First-principles data

[transition-state theory on optB88-vdW//r2SCAN+rVV10] methylated amorphous SiO2 (a model of SiOCH), with 2.8 Si-CH3 and 1.4 OH per nm², hexafluoroacetylacetone (enol) adsorbed, 1.45 nm² cell, gas at 10 Pa (remark: not checked against measurements; one patch of a glass that a learned potential made; the slab may have a lower form): log10 of the equilibrium fractional coverage by the intact molecule, ignoring reactions (250 °C) = -5.2
[transition-state theory on optB88-vdW//r2SCAN+rVV10] bare W(110), HfCl4 adsorbed on a full inhibitor layer of bis(dimethylamino)dimethylsilane (bound by SiMe2(NMe2)2 → SiC4H12N* + C2H6N*; 1.3 per nm²), less one molecule per cell,, 1.48 nm² cell, gas at 10 Pa (remark: not checked against measurements; with estimated vibrations): log10 of the equilibrium fractional coverage by the intact molecule, ignoring reactions (250 °C) = 0.0